DFT results

a-Zr$_2$Al$_2$O$_7$, reaction Al-O + NH3 → Al-NH2 + H-O of one molecule with one Al-O bond, at one 1.83 Å bond picked for a low transition state, with the attacked Al bonded to 5 O, and the leaving O to 2 Al and 1 Zr at angles of 111° and 127° to the bond, at the transition state by r2SCAN+rVV10 (remark: a learned potential made the glass; other bonds change too; the attacked bond doesn't fully break) -> Bader charge of the attacked Al 2.50 e, Bader charge of the leaving O -1.51 e, Bader charge of the molecule's N -1.56 e, Bader charge of the transferred H 0.60 e
a-Al$_2$O$_3$, reaction Al-O + H2 → Al-H + H-O of one molecule with one Al-O bond, in the pre-reaction complex at one representative 1.79 Å Al–O bond, attacked Al coordinated by 5 O, leaving O by 3 Al at 121° and 129° to that bond by r2SCAN+rVV10 (remark: a learned potential made the glass) -> Bader charge of the attacked Al 2.50 e, Bader charge of the leaving O -1.65 e, Bader charge of the molecule's attacking H -0.04 e, Bader charge of the transferred H -0.02 e
a-Al$_2$SiO$_5$, reaction Al-O + HF → Al-F + H-O of one molecule with one Al-O bond, at one 1.7 Å bond picked for a low transition state and for a low product, with the attacked Al bonded to 4 O, and the leaving O to 2 Al at an angle of 126° to the bond, before the molecule comes by r2SCAN+rVV10 (remark: a learned potential made the glass) -> Bader charge of the attacked Al 2.48 e, Bader charge of the leaving O -1.62 e
a-AlN, reaction Al-N + HBr → Al-Br + H-N of one molecule with one Al-N bond, in the product state for one representative 1.87 Å Al–N bond, attacked Al initially coordinated by 4 N, leaving N by 3 Al at 110° and 114° to that bond by r2SCAN+rVV10 (remark: a learned potential made the glass; other bonds change too; the molecule falls apart with no barrier; the attacked bond doesn't fully break) -> Bader charge of the attacked Al 2.42 e, Bader charge of the leaving N -2.02 e, Bader charge of the molecule's Br -0.94 e, Bader charge of the transferred H 0.38 e